Simulation summary

We ran DFT-PBE on a neutral aluminum vacancy (VAl) (site 1 of 2) in Al2Ga3InN6 in Cm, No. 8 (36-atom simulation cell) and found that its mean radial displacement of the defect's first coordination shell (positive outward) is 0.243 Å and its greatest distance moved by any host atom is 0.309 Å.
When a neutral Al-on-In antisite in InAlO3 in R32 (40-atom cell) is calculated with DFT (LDA), the mean radial displacement of the defect's first coordination shell (positive outward) is -0.170 Å and the greatest distance moved by any host atom is 0.233 Å.
We ran DFT-PBEsol on neutral tin on the mercury site (SnHg) in SnHgCdS4 in I-4, No. 82 (35-atom simulation cell) and found that its mean radial displacement of the defect's first coordination shell (positive outward) is 0.190 Å and its greatest distance moved by any host atom is 0.190 Å.
When a neutral tin vacancy (VSn) in Sn2SeTe in R-3m, No. 166 (28-atom simulation cell) is calculated with DFT-PBEsol, the mean radial displacement of the defect's first coordination shell (positive outward) is 0.042 Å and the greatest distance moved by any host atom is 0.138 Å.
When a neutral O vacancy (site 4 of 6) in Mg3Zn5O8 in Cm (32-atom cell) is calculated with DFT-r2SCAN, the mean radial displacement of the defect's first coordination shell (positive outward) is -0.186 Å and the greatest distance moved by any host atom is 0.221 Å.
When neutral hafnium on the niobium site (HfNb) in NbHfO4 in P-4m2, No. 115 (24-atom simulation cell) is calculated with DFT-PBE, the mean radial displacement of the defect's first coordination shell (positive outward) is 0.088 Å and the greatest distance moved by any host atom is 0.118 Å.
When a neutral oxygen vacancy (VO) in Y2O3 in R-3c, No. 167 (30-atom simulation cell) is calculated with DFT-PBE, the mean radial displacement of the defect's first coordination shell (positive outward) is 0.056 Å and the greatest distance moved by any host atom is 0.093 Å.
When a neutral zirconium vacancy (VZr) in ZrPbTe3 in R3m, No. 160 (35-atom simulation cell) is calculated with rev-vdW-DF2, the mean radial displacement of the defect's first coordination shell (positive outward) is -0.017 Å and the greatest distance moved by any host atom is 0.119 Å.
When a neutral C vacancy (3-fold site) in TaSiC2 in P63mc (32-atom cell) is calculated with DFT-PBEsol, the mean radial displacement of the defect's first coordination shell (positive outward) is -0.081 Å and the greatest distance moved by any host atom is 0.306 Å.
We ran DFT (LDA) on a neutral sulfur vacancy (VS) (site 1 of 3) in Cd6S3Se2Te in Cm, No. 8 (36-atom simulation cell) and found that its mean radial displacement of the defect's first coordination shell (positive outward) is -0.182 Å and its greatest distance moved by any host atom is 0.794 Å.
When a neutral selenium vacancy (VSe) in ThOSe in P4/nmm, No. 129 (24-atom simulation cell) is calculated with DFT-r2SCAN, the mean radial displacement of the defect's first coordination shell (positive outward) is -0.026 Å and the greatest distance moved by any host atom is 0.073 Å.
We ran DFT-PBE on a neutral O vacancy (site 5 of 6) in Pb3ZrTi2O9 in Pmm2 (30-atom cell) and found that its mean radial displacement of the defect's first coordination shell (positive outward) is 0.006 Å and its greatest distance moved by any host atom is 0.147 Å.
We ran DFT-PBE on a neutral Ti vacancy (site 2 of 2) in Ti2SiGe in Pmmm (under -1.2% of biaxial strain in the (100) plane (on the ordered crystal's own axes), 32-atom cell) and found that its mean radial displacement of the defect's first coordination shell (positive outward) is -0.067 Å and its greatest distance moved by any host atom is 0.129 Å.
We ran DFT-PBEsol on a neutral rubidium vacancy (VRb) in rock salt RbH in Fm-3m, No. 225 (32-atom simulation cell) and found that its mean radial displacement of the defect's first coordination shell (positive outward) is 0.206 Å and its greatest distance moved by any host atom is 0.206 Å.
When neutral aluminum on the platinum site (AlPt) in Al2PtRh in P4/mmm, No. 123 (-2.25% biaxial strain in the (001) plane, 32-atom supercell) is calculated with DFT-PBEsol, the mean radial displacement of the defect's first coordination shell (positive outward) is 0.065 Å and the greatest distance moved by any host atom is 0.201 Å.
We ran DFT-PBEsol on a neutral tin vacancy (VSn) in SnCu2Ag in Cmcm, No. 63 (32-atom simulation cell) and found that its mean radial displacement of the defect's first coordination shell (positive outward) is -0.093 Å and its greatest distance moved by any host atom is 0.301 Å.
When a neutral indium vacancy (VIn) (next to 1 Ga and 3 Se) in Ga4In4S3Se5 in Pm, No. 6 (32-atom simulation cell) is calculated with PBE+D3(BJ), the mean radial displacement of the defect's first coordination shell (positive outward) is -0.376 Å and the greatest distance moved by any host atom is 1.428 Å.
When a neutral Zn vacancy (next to 4 S) in Zn3S2Se in P3m1 (24-atom cell) is calculated with DFT-PBEsol, the mean radial displacement of the defect's first coordination shell (positive outward) is -0.047 Å and the greatest distance moved by any host atom is 0.097 Å.
When a neutral Al vacancy in In2AlNP2 in P3m1 (24-atom cell) is calculated with DFT-PBEsol, the mean radial displacement of the defect's first coordination shell (positive outward) is -0.634 Å and the greatest distance moved by any host atom is 2.178 Å.
When a neutral N vacancy in AlN in F-43m (54-atom cell) is calculated with DFT-PBE, the mean radial displacement of the defect's first coordination shell (positive outward) is 0.013 Å and the greatest distance moved by any host atom is 0.013 Å.
We ran DFT-PBEsol on a neutral In-on-Ga antisite in CuAu-I ordered InGaAs2 in P-4m2 (32-atom cell) and found that its mean radial displacement of the defect's first coordination shell (positive outward) is 0.128 Å and its greatest distance moved by any host atom is 0.128 Å.
When a neutral As vacancy (site 1 of 3) in Ga6PAs3Sb2 in P3m1 (36-atom cell) is calculated with DFT-PBE, the mean radial displacement of the defect's first coordination shell (positive outward) is -0.638 Å and the greatest distance moved by any host atom is 2.505 Å.
When a neutral oxygen vacancy (VO) (site 2 of 4) in TiHfO4 in Pc, No. 7 (24-atom simulation cell) is calculated with DFT-PBE, the mean radial displacement of the defect's first coordination shell (positive outward) is 0.003 Å and the greatest distance moved by any host atom is 0.114 Å.
We ran DFT-PBEsol on a neutral gallium vacancy (VGa) in GaSb in P3m1, No. 156 (36-atom simulation cell) and found that its mean radial displacement of the defect's first coordination shell (positive outward) is -0.318 Å and its greatest distance moved by any host atom is 0.422 Å.